{"compound": "trigonal HgZn3S3Te", "space_group": "P3m1, No. 156", "method": "PET-MAD-S 1.6 (machine-learned potential)", "remark": "without LO-TO splitting", "highest optical phonon frequency at Γ [cm^-1]": 320}